tetragonal BaTiO$_3$(001) thin film (space group P4mm) with aluminum (001) top and bottom electrodes shorted together, 17 cation planes thick, ending in BaO, fcc Al strained to fit the film, abrupt single-domain model, at the interface that the polarization points toward
functional: r2SCAN+rVV10
remark: not checked against measurements; an electrode reconstructed
areal density of contacts from the film's O to the electrode's Al: 6.4 per nm²
shortest length of contacts from the film's O to the electrode's Al: 1.78 Å
mean length of contacts from the film's O to the electrode's Al: 1.78 Å
areal density of contacts from the film's Ba to the electrode's Al: 31.8 per nm²
shortest length of contacts from the film's Ba to the electrode's Al: 3.32 Å
mean length of contacts from the film's Ba to the electrode's Al: 3.57 Å

short-circuited RhAl(110)/HfO$_2$(001)/RhAl(110) capacitor with a ferroelectric Pca2_1 film, 8 cation planes thick, CsCl-type RhAl strained to fit the film, abrupt single-domain model, polarization counted from cubic fluorite, at the interface that the polarization points away from
functional: r2SCAN+rVV10
remark: not checked against measurements
areal density of contacts from the film's O to the electrode's Al: 10.2 per nm²
shortest length of contacts from the film's O to the electrode's Al: 1.78 Å
mean length of contacts from the film's O to the electrode's Al: 1.89 Å
areal density of contacts from the film's O to the electrode's Rh: 5.1 per nm²
shortest length of contacts from the film's O to the electrode's Rh: 2.20 Å
mean length of contacts from the film's O to the electrode's Rh: 2.26 Å